Computed values

[r²SCAN] Th5Be4Ga2Si5 [P-3m1, no. 164]: net spin moment = 0.00 μB per atom
[r²SCAN] La2TmRu2 [I4/mmm, no. 139] (remark: 4f moments left out): net spin moment = 0.00 μB per atom
[PBE0] γ-dicalcium silicate [Pnma, no. 62]: net spin moment = 0.00 μB per atom
[r²SCAN] Sr4Al2Sb2Se3 [R-3m, no. 166]: net spin moment = 0.00 μB per atom
[r²SCAN] Mn4SiSb2 [I4/mcm, no. 140]: net spin moment = 0.00 μB per atom
[r²SCAN] copper(I) vanadate [I-42m, no. 121]: net spin moment = 0.00 μB per atom
[r²SCAN+rVV10] Pa2CF [R-3m, no. 166]: net spin moment = 0.00 μB per atom
[r²SCANh] Ge53Te [F-43m, no. 216]: net spin moment = 0.00 μB per atom
[PBEsol] BeGaAlO4 [Pnma, no. 62]: net spin moment = 0.00 μB per atom
[r²SCAN] Cr4GaB4 [Immm, no. 71]: net spin moment = 0.00 μB per atom
[r²SCAN] Dy15SbO24 [R3, no. 146] (remark: 4f moments left out): net spin moment = 0.00 μB per atom
[r²SCAN] GeSi4C5 [I-4, no. 82]: net spin moment = 0.00 μB per atom
[r²SCAN] Li5Ag5Sc6In4O20 [C2/m, no. 12]: net spin moment = 0.00 μB per atom
[PBEsol] Ca2NiSi3 [Fmmm]: net spin moment = 0.00 μB per atom
[r²SCAN+U+rVV10] Ag14Co16Mn4TeO42 [P3, no. 143] (remark: the magnetic order is undecided): net spin moment = 0.16 μB per atom
[r²SCAN] fergusonite holmium tantalate [C2/c, no. 15] (remark: 4f moments left out): net spin moment = 0.00 μB per atom
[HSEsol] Cd3ZnTe4 [P-43m, no. 215]: net spin moment = 0.00 μB per atom
[PBEsol] LiAl7O2N6 [P2/m, no. 10]: net spin moment = 0.00 μB per atom
[r²SCAN] SrCu2O2 [I41/amd, no. 141]: net spin moment = 0.00 μB per atom
[r²SCAN] Ca6Mg20In3 [R-3m]: net spin moment = 0.00 μB per atom
[r²SCAN] CuZrNS [R-3m, no. 166]: net spin moment = 0.00 μB per atom
[r²SCAN] Zn5SeS4 [I-4m2]: net spin moment = 0.00 μB per atom
[r²SCAN] Ba2RhPd [Pmma, no. 51] (remark: the magnetic order is undecided): net spin moment = 0.07 μB per atom
[r²SCAN+rVV10] NaGaTi2O6 [Cmcm, no. 63]: net spin moment = 0.00 μB per atom
[r²SCAN+rVV10] AcGe2 [P6/mmm, no. 191]: net spin moment = 0.00 μB per atom
[r²SCAN+rVV10] TlBaCaY(C2O4)4·8H2O [I-4, no. 82]: net spin moment = 0.00 μB per atom
[HSE06+D3] B5AsP4 [R3m, no. 160]: net spin moment = 0.00 μB per atom
[r²SCAN] K3Pd8Hg [P3m1]: net spin moment = 0.00 μB per atom
[r²SCAN] Pt3Pb2Te2 [R-3m, no. 166]: net spin moment = 0.00 μB per atom
[r²SCAN+rVV10] B4As3S4 [P312, no. 149]: net spin moment = 0.00 μB per atom
[r²SCANh] Cd2GeTe4 [I-4, no. 82]: net spin moment = 0.00 μB per atom
[r²SCAN] lutetium monogermanide [Cmcm, no. 63]: net spin moment = 0.00 μB per atom